Calculated properties

According to r2SCAN molecular dynamics, the recoil ejection of MoF from the surface of clean Mo(100) + 5.1 F/nm² (kick along the outward normal to the group MoF as a whole with ligands that it shared with its neighbours, which has 9 Mo-Mo and 1 F-Mo bonds to the surface and whose Mo lies 1.48 Å below the highest atom, 0.79 nm² cell at 0 K, one trajectory after a recoil of 7.331 eV) has a force pulling the MoF back (at 15.75 fs) of 3.26 eV/Å, a force pulling the MoF back (at 32.95 fs) of 2.80 eV/Å, a force pulling the MoF back (at 52.31 fs) of 2.28 eV/Å, a force pulling the MoF back (at 75.2 fs) of 1.83 eV/Å, a force pulling the MoF back (at 104.62 fs) of 1.22 eV/Å and a force pulling the MoF back (at 140.58 fs) of 0.82 eV/Å.